Calculated properties

InGaZnO₄ (amorphous, low density, 4.75 g/cm³), O atom (bonded to 1 In, 1 Ga and 1 Zn; 1.59 Å from the defect) at interstitial H (charge -1; as a hydroxyl; nearest metals Ga at 2.4 Å, Zn at 2.7 Å, In at 2.7 Å, In at 2.9 Å and Ga at 2.9 Å) by DFT (r2SCAN) (remark: not checked against measurements; a learned potential made the glass; it may ionize in a larger cell; metals trap two of the electrons, and in HSE06 such forms are almost never as stable as charge +1; without the cell's charged background, about 0.2 eV higher per unit of positive charge; with the core hole its sign may differ) → ΔE_B(O 1s, initial state) with respect to the pristine-film O average -0.33 eV, defect-induced initial-state shift in the O 1s binding energy of the same atom -0.58 eV